DFT results

compound	space group	case	method	formation energy E_f [eV]
triclinic Ba3Sr3Ca8	P-1	neutral Ba on the Ca site (next to 4 Ba, 6 Ca and 2 Sr), 28 atoms per supercell, pure elements as reference	PET-OMAD-S (machine-learned potential)	0.05